DFT results

[r2SCAN] intermetallic Hf₆NiBi₂ (space group P6̄2m, hexagonal): wavelength at the reflectance minimum = 400 nm, dip reflectance = 42 %
[r2SCAN] intermetallic Sc₂Rh₂Ga (space group Immm, orthorhombic): wavelength at the reflectance minimum = 530 nm, dip reflectance = 43 %
[r²SCAN+rVV10] hafnium(IV) telluride (HfTe₂) (space group P6₃mc, hexagonal): wavelength at the reflectance minimum = 440 nm, dip reflectance = 22 %
[r2SCAN] intermetallic V₃WRu₂ (space group Cmmm, orthorhombic): wavelength at the reflectance minimum = 660 nm, dip reflectance = 60 %
[r2SCAN] La₂MgIr₄P₃ (lanthanum magnesium iridium phosphide) (space group P4̄m2, tetragonal): wavelength at the reflectance minimum = 700 nm, dip reflectance = 43 %
[r2SCAN] PdAsTe (space group P213): wavelength at the reflectance minimum = 540 nm, dip reflectance = 49 %
[r2SCAN] intermetallic WRu₅ (space group Amm2, orthorhombic): wavelength at the reflectance minimum = 690 nm, dip reflectance = 65 %
[r2SCAN] Mg2PdCu (space group P4/mmm): wavelength at the reflectance minimum = 530 nm, dip reflectance = 63 %
[r2SCAN] AcZrAsO2 (space group Cmcm): wavelength at the reflectance minimum = 550 nm, dip reflectance = 25 %
[r2SCAN] Sc₃Zn₃N (scandium zinc nitride) (space group Fd3̄m, cubic): wavelength at the reflectance minimum = 420 nm, dip reflectance = 36 %
[r2SCAN] Y₂ScRh₄Ge₃ (yttrium scandium rhodium germanide) (space group P4̄m2, tetragonal): wavelength at the reflectance minimum = 700 nm, dip reflectance = 45 %
[r2SCAN] BaCu₅ZnP₂ (barium copper zinc phosphide) (space group P4/mmm, tetragonal): wavelength at the reflectance minimum = 510 nm, dip reflectance = 35 %
[r2SCAN] Mg3Ag3Ga2 (space group P-62m): wavelength at the reflectance minimum = 620 nm, dip reflectance = 67 %
[r2SCAN] YAu₆Si₂ (yttrium gold silicide) (space group P4/mmm, tetragonal): wavelength at the reflectance minimum = 480 nm, dip reflectance = 48 %
[r2SCAN] intermetallic Ba₂Zn₃InGa₄ (space group P4̄m2, tetragonal): wavelength at the reflectance minimum = 670 nm, dip reflectance = 52 %
[r2SCAN] L21 GdCu₂In: wavelength at the reflectance minimum = 460 nm, dip reflectance = 34 %
[r2SCAN] intermetallic VCu₂ (space group P6/mmm, hexagonal): wavelength at the reflectance minimum = 520 nm, dip reflectance = 59 %
[r2SCAN] LaAgAl₂Si (lanthanum silver aluminum silicide) (space group Imm2, orthorhombic): wavelength at the reflectance minimum = 610 nm, dip reflectance = 48 %
[r2SCAN] intermetallic YZn₅ (space group P6/mmm, hexagonal): wavelength at the reflectance minimum = 480 nm, dip reflectance = 50 %
[r2SCAN] intermetallic Ti₂VNi (space group P4/mmm, tetragonal): wavelength at the reflectance minimum = 460 nm, dip reflectance = 43 %
[r2SCAN] V3Pd (space group Cmmm): wavelength at the reflectance minimum = 430 nm, dip reflectance = 56 %
[r2SCAN] intermetallic TaIrAl (space group I4mm, tetragonal): wavelength at the reflectance minimum = 490 nm, dip reflectance = 43 %
[r2SCAN] CaLaPd4Ge2 (space group P-6m2): wavelength at the reflectance minimum = 410 nm, dip reflectance = 33 %
[r2SCAN] intermetallic Ti₂RhIr (space group Fm3̄m, cubic): wavelength at the reflectance minimum = 660 nm, dip reflectance = 39 %